Computed values

Formula, Space group, Case, Theory, Remark, Result
ordered Sn0.6Si0.4, R-3m, -, optPBE-vdW, -, DOS within ~0.2 eV of EF 0.059 states/eV per atom
BiGa, I4/m, -, DFT-r2SCAN, doubtful, DOS within ~0.2 eV of EF 0.468 states/eV per atom
fluorite-type PbO2, -, -, PBEsol+D3(BJ), -, DOS within ~0.2 eV of EF 0.249 states/eV per atom; mean carrier speed at the Fermi energy 2.203 10⁵ m/s
CdZnAgPd, F-43m, -, DFT-PBEsol, -, DOS within ~0.2 eV of EF 0.308 states/eV per atom; mean carrier speed at the Fermi energy 11.90 10⁵ m/s; polycrystalline shear modulus in the Voigt-Reuss-Hill approximation 17.64 GPa; aggregate Young's modulus Y (VRH) 50.58 GPa; elastic constant C11 128.7 GPa; elastic constant C12 125.7 GPa
Cd5Ir2Ba, Immm, -, DFT-r2SCAN, -, DOS within ~0.2 eV of EF 0.432 states/eV per atom
Al6MnSi2, P-62m, -, DFT-PBEsol, -, DOS within ~0.2 eV of EF 0.334 states/eV per atom; polycrystalline shear modulus in the Voigt-Reuss-Hill approximation 59.11 GPa; aggregate Young's modulus Y (VRH) 149.0 GPa; elastic constant C11 200.0 GPa; elastic constant C12 63.97 GPa; elastic constant C13 72.79 GPa
Cd5HfSc4, P4/mmm, -, PBEsol+SOC, -, DOS within ~0.2 eV of EF 1.067 states/eV per atom
VCr7, I4/mmm, at 2 GPa, r2SCAN+rVV10, -, DOS within ~0.2 eV of EF 0.531 states/eV per atom
Al3MoTi2Sc2, I-4m2, -, DFT (LDA), -, DOS within ~0.2 eV of EF 0.632 states/eV per atom
Zn3Au2Ni3, P-4m2, "under uniaxial strain of +1.5% in the [001] direction, other dimensions fixed", WC, -, DOS within ~0.2 eV of EF 0.425 states/eV per atom
PdCo4Sc5, P4/mmm, under biaxial strain of -3% in the (001) plane, DFT-HSE06, -, DOS within ~0.2 eV of EF 0.196 states/eV per atom
AlNi4Ca4, C2/m, under biaxial strain of +0.75% in the (010) plane, HISS, -, DOS within ~0.2 eV of EF 0.362 states/eV per atom; elastic strain energy 0.636 meV atom⁻¹; mean biaxial stress (tension positive) 0.701 GPa